According to GGA-PBEsol, In2 Mn7 O6 in #12 has an energy of formation of -0.97 eV/atom.
According to PET-OMat-S (machine-learned potential), Pd7 Pt1 Zr1 in #44 has an energy of formation of -0.46 eV/atom.